Computed values

Ca₂ZrRuO₆ [P2₁/c, no. 14] | DFT (r2SCAN) | net magnetization 0.2 μB per atom
C₂₆H₂₂MnN₁₂ [P1̄, no. 2] | r2SCAN+rVV10 | net magnetization 0.1 μB per atom
Sc2MnGe2 [C2/m] | DFT (r2SCAN) | net magnetization 0.0 μB per atom
NH₄AmHP₃O₁₀ [P1̄, no. 2] | r2SCAN+rVV10 | net magnetization 0.3 μB per atom
K₄NaCe₃Se₈ [R3̄m, no. 166] | r2SCAN+rVV10 | net magnetization 0.1 μB per atom
NaWF₆ [P1̄, no. 2] | r2SCAN+U+rVV10 | net magnetization 0.0 μB per atom
Am(H₂SO₄)₂(HSO₄)₂ [P1̄, no. 2] | r2SCAN+rVV10 | net magnetization 0.3 μB per atom
CuAl₂O₄ spinel | DFT (r2SCAN) | net magnetization 0.0 μB per atom